## gas-phase reaction Mo(NMe2)4 → MoH(NMe2)3 + MeN=CH2
r2SCAN-D4//PBE0-D3(BJ) results
remark: not checked against measurements; the saddle lies below the separated products; the products need a change of spin
ΔH^‡(298 K), single step: 95.2 kJ/mol

## the gas-phase dissociation C2F → C2 + F, parent molecule: fluoroethynyl radical
CCSD(T)//ωB97X-D3(BJ) results
remark: not checked against measurements
BDE(0 K): 4.65 eV

## cleavage of the Si–O bond by aqueous HF2⁻ in the Si(OH)F2-OSi(OH)3 cluster model of SiO2, plus 3 explicit H2O, etchant conc. 1 M, proceeding associatively on a path other than the lowest found
ωB97M-V/SMD//B3LYP-D4 results
remark: this method missed its lab check
activation free energy at 25 °C (largest rise from the reactants or any earlier minimum): 47.0 kJ/mol

## diffusion of the N vacancy along the (10-13) twin boundary in WC-type TaN
PBEsol results
remark: not checked against measurements
ΔEm ([1-210]): 2.09 eV
ΔEm ([30-3-2]): 4.69 eV
migration barrier along the easiest direction, referenced to bulk: -1.80 eV
migration barrier in the easiest direction minus the bulk's, plus the segregation energy: -4.29 eV

## N_O in amorphous In-Ga oxide (In:Ga = 3:1)
HSE06 (relaxed in HSE06) results
remark: a learned potential made the glass; not checked against measurements, and a related check on crystals missed
standard deviation over sites of the effective correlation energy U: 0.52 eV

## monoclinic ZrO2 [P21/c], B migration by the interstitial mechanism, path: the lowest for long-range travel along one line, charge +3
r2SCAN results
remark: a rival form or path lies close; not checked against measurements
migration barrier at a hydrostatic volumetric strain of -1.5%: 0.453 eV
migration barrier at a hydrostatic volumetric strain of +1.5%: 0.712 eV
migration barrier Em (ε_biaxial = -2%, (001) plane): 0.833 eV
migration barrier Em (ε_biaxial = +2%, (001) plane): 0.372 eV
migration energy at -1% strain under uniaxial stress along [100]: 0.524 eV
migration energy at +1% strain under uniaxial stress along [100]: 0.635 eV

## C at the Σ13 (31-40)[0001] STGB in hcp Ru, areal solute density 1/0.83 nm⁻²
r2SCAN results
remark: this method missed its lab check
minimum segregation energy over all sites, relative to an interstitial site in bulk Ru (negative if bound): -1.23 eV

## CH2NH2_ad → CHNH2_ad + H_ad on IrSi (011) (Si-terminated, axes b < a < c)
rev-vdW-DF2 results
C–H distance in the transition state, breaking bond: 1.33 Å
ν‡ (magnitude of the imaginary frequency, fixed slab): 139 cm-1
net QTAIM charge on the adsorbate in the transition state: -0.44 e
E_ZPE(TS) − E_ZPE(IS): -0.18 eV

## clean (100) surface of TiN, inhibitor layer of ethanethiol (bound by EtSH → C2H5S* + ½ H2), supercell area of 1.78 nm²
RPBE//r2SCAN+rVV10 results
remark: r2SCAN+rVV10 missed its lab check on layers' densities and losses
saturation density of molecules, until sites are exhausted or further molecules bind over 0.6 eV more weakly than the first: 4.5 molecules per nm²

## bare Mo(110), reaction Mo(cht)(CO)3 → Mo(cht)(CO)2* + CO* (Mo(cht)(CO)3 = tricarbonyl(cycloheptatriene)molybdenum) at a full inhibitor layer of butanethiol (bound by BuSH → C4H9S* + ½ H2; 5.9 per nm²), 1.54 nm² cell, gas at 10 Pa
transition-state theory on r2SCAN+rVV10 results
remark: not checked against measurements; from a constrained structure, not a true saddle; the inhibitors move aside, over an unknown barrier; the top may be a constrained point on the way into the layer; with estimated vibrations
log10(ν / s⁻¹) of the reaction out of the adsorbed state at 250 °C: 9.7
lg(k/s⁻¹) for the reaction starting from the adsorbed state, 250 °C: -46.6

## HCHO(ads) on CH-precovered Ir(111) with a CH areal density of 3.9 × 10^14 cm⁻², A = 1.03 nm²
rev-vdW-DF2 results
net QTAIM charge on the adsorbate: -0.43 e
change in work function due to adsorption: -0.02 eV
highest adsorbate normal-mode frequency (harmonic approximation): 2933 cm-1

## zinc-blende gallium monoarsenide, complex formed by an As-on-Ga antisite defect and a Ga vacancy (As_Ga–V_Ga), most stable configuration of each charge state
HSE06 results
thermodynamic transition level ε(0/-1) relative to the valence band maximum at a hydrostatic volumetric strain of -1.5%: 0.299 eV
thermodynamic transition level ε(0/-1) relative to the valence band maximum at a hydrostatic volumetric strain of +1.5%: 0.327 eV
Ev-referenced 0/-1 charge-state transition energy at -2% biaxial strain in the (001) plane, most favourable orientation: 0.273 eV
Ev-referenced 0/-1 charge-state transition energy at +2% biaxial strain in the (001) plane, most favourable orientation: 0.196 eV
CTL (0/-1) from the valence band edge at -1% strain, [110] uniaxial loading, most favourable orientation: 0.274 eV
CTL (0/-1) from the valence band edge at +1% strain, [110] uniaxial loading, most favourable orientation: 0.302 eV